The 24 Zn atoms in amorphous indium gallium zinc oxide with an atomic ratio of In:Ga:Zn = 1:3:2 (quenched sample no. 3, free of defects) was studied in r2SCAN (remark: such values missed their lab check; a learned potential made the glass), where its overall mean magnitude of the ⁶⁷Zn NMR quadrupolar coupling C_Q equals 22.4 MHz, its mean absolute ⁶⁷Zn quadrupolar coupling constant C_Q over the 15 sites coordinated by 4 O atoms equals 21.4 MHz and its mean absolute ⁶⁷Zn quadrupolar coupling constant C_Q over the 7 sites coordinated by 5 O atoms equals 17.2 MHz.

The 60 Zn atoms in amorphous ternary oxide containing gallium and zinc in a mole ratio of 1 to 5 (quenched sample no. 2, free of defects) was studied in HSE06 on r2SCAN geometries (remark: such values missed their lab check; a learned potential made the glass), where its overall mean magnitude of the ⁶⁷Zn NMR quadrupolar coupling C_Q equals 23.0 MHz, its mean absolute ⁶⁷Zn quadrupolar coupling constant C_Q over the 4 sites coordinated by 3 O atoms equals 54.4 MHz, its mean absolute ⁶⁷Zn quadrupolar coupling constant C_Q over the 50 sites coordinated by 4 O atoms equals 21.2 MHz and its mean absolute ⁶⁷Zn quadrupolar coupling constant C_Q over the 6 sites coordinated by 5 O atoms equals 17.0 MHz.

The 24 Zn atoms in amorphous InGaZnO4 (quenched sample no. 1, free of defects) was studied in HSE06 on r2SCAN geometries (remark: such values missed their lab check; a learned potential made the glass), where its overall mean magnitude of the ⁶⁷Zn NMR quadrupolar coupling C_Q equals 23.0 MHz, its mean absolute ⁶⁷Zn quadrupolar coupling constant C_Q over the 17 sites coordinated by 4 O atoms equals 22.6 MHz and its mean absolute ⁶⁷Zn quadrupolar coupling constant C_Q over the 6 sites coordinated by 5 O atoms equals 19.3 MHz.

The 6 Zn atoms in amorphous indium gallium zinc oxide with an atomic ratio of In:Ga:Zn = 10:1:1 (quenched sample no. 4, free of defects) was studied in HSE06 on r2SCAN geometries (remark: such values missed their lab check; a learned potential made the glass), where its overall mean magnitude of the ⁶⁷Zn NMR quadrupolar coupling C_Q equals 20.1 MHz and its mean absolute ⁶⁷Zn quadrupolar coupling constant C_Q over the 4 sites coordinated by 4 O atoms equals 20.2 MHz.

The 24 Zn atoms in amorphous ternary oxide containing indium and zinc in a mole ratio of 2 to 1 (quenched sample no. 2, free of defects) was studied in r2SCAN (remark: such values missed their lab check; a learned potential made the glass), where its overall mean magnitude of the ⁶⁷Zn NMR quadrupolar coupling C_Q equals 19.6 MHz, its mean absolute ⁶⁷Zn quadrupolar coupling constant C_Q over the 21 sites coordinated by 4 O atoms equals 21.0 MHz and its mean absolute ⁶⁷Zn quadrupolar coupling constant C_Q over the 3 sites coordinated by 5 O atoms equals 10.1 MHz.

Within r2SCAN, amorphous In-Ga-Zn oxide (In:Ga:Zn = 2:1:2) (defect-free) (remark: such values missed their lab check; a learned potential made the glass) is found to have a mean size of the quadrupole coupling C_Q of ⁶⁷Zn (highest of 4 quenched samples) of 24.0 MHz, a scatter (1σ) of the mean size of the quadrupole coupling C_Q of ⁶⁷Zn (over 4 quenched samples) of 1.9 MHz, a mean size of the quadrupole coupling C_Q of ⁷¹Ga (mean over 4 quenched samples) of 16.1 MHz, a mean size of the quadrupole coupling C_Q of ⁷¹Ga (lowest of 4 quenched samples) of 15.6 MHz, a mean size of the quadrupole coupling C_Q of ⁷¹Ga (highest of 4 quenched samples) of 17.2 MHz and a scatter (1σ) of the mean size of the quadrupole coupling C_Q of ⁷¹Ga (over 4 quenched samples) of 0.7 MHz.

The 18 Zn atoms in amorphous indium gallium zinc oxide with an atomic ratio of In:Ga:Zn = 2:1:1 (quenched sample no. 6, free of defects) was studied in r2SCAN with semicore states (remark: such values missed their lab check; a learned potential made the glass), where its overall mean magnitude of the ⁶⁷Zn NMR quadrupolar coupling C_Q equals 25.5 MHz, its mean absolute ⁶⁷Zn quadrupolar coupling constant C_Q over the 13 sites coordinated by 4 O atoms equals 26.8 MHz and its mean absolute ⁶⁷Zn quadrupolar coupling constant C_Q over the 4 sites coordinated by 5 O atoms equals 13.8 MHz.

Within LAK on r2SCAN geometries, the 24 Zn atoms in amorphous indium gallium zinc oxide with an atomic ratio of In:Ga:Zn = 3:1:2 (quenched sample no. 2, free of defects) (remark: such values missed their lab check; a learned potential made the glass) is found to have an overall mean magnitude of the ⁶⁷Zn NMR quadrupolar coupling C_Q of 19.9 MHz, a mean absolute ⁶⁷Zn quadrupolar coupling constant C_Q over the 20 sites coordinated by 4 O atoms of 19.8 MHz and a mean absolute ⁶⁷Zn quadrupolar coupling constant C_Q over the 4 sites coordinated by 5 O atoms of 20.8 MHz.

Within r2SCAN, the 14 Zn atoms in amorphous indium gallium zinc oxide with an atomic ratio of In:Ga:Zn = 3:1:1 (quenched sample no. 4, free of defects) (remark: such values missed their lab check; a learned potential made the glass) is found to have an overall mean magnitude of the ⁶⁷Zn NMR quadrupolar coupling C_Q of 19.4 MHz, a mean absolute ⁶⁷Zn quadrupolar coupling constant C_Q over the 10 sites coordinated by 4 O atoms of 20.0 MHz and a mean absolute ⁶⁷Zn quadrupolar coupling constant C_Q over the 4 sites coordinated by 5 O atoms of 17.8 MHz.

The 36 Zn atoms in amorphous indium gallium zinc oxide with an atomic ratio of In:Ga:Zn = 5:1:6 (quenched sample no. 1, free of defects) was studied in HSE06 on r2SCAN geometries (remark: such values missed their lab check; a learned potential made the glass), where its overall mean magnitude of the ⁶⁷Zn NMR quadrupolar coupling C_Q equals 21.0 MHz, its mean absolute ⁶⁷Zn quadrupolar coupling constant C_Q over the 23 sites coordinated by 4 O atoms equals 19.5 MHz and its mean absolute ⁶⁷Zn quadrupolar coupling constant C_Q over the 11 sites coordinated by 5 O atoms equals 18.5 MHz.

Within r2SCAN, the 24 Zn atoms in amorphous In-Ga-Zn oxide (In:Ga:Zn = 4:2:3) (defect-free, quenched sample 5) (remark: such values missed their lab check; a learned potential made the glass) is found to have an overall mean magnitude of the ⁶⁷Zn NMR quadrupolar coupling C_Q of 20.6 MHz, a mean absolute ⁶⁷Zn quadrupolar coupling constant C_Q over the 19 sites coordinated by 4 O atoms of 21.1 MHz and a mean absolute ⁶⁷Zn quadrupolar coupling constant C_Q over the 5 sites coordinated by 5 O atoms of 19.0 MHz.

Within r2SCAN with semicore states, the 54 Zn atoms in amorphous ternary oxide containing indium and zinc in a mole ratio of 1 to 3 (quenched sample no. 3, free of defects) (remark: such values missed their lab check; a learned potential made the glass) is found to have an overall mean magnitude of the ⁶⁷Zn NMR quadrupolar coupling C_Q of 21.8 MHz, a mean absolute ⁶⁷Zn quadrupolar coupling constant C_Q over the 41 sites coordinated by 4 O atoms of 21.9 MHz and a mean absolute ⁶⁷Zn quadrupolar coupling constant C_Q over the 11 sites coordinated by 5 O atoms of 16.2 MHz.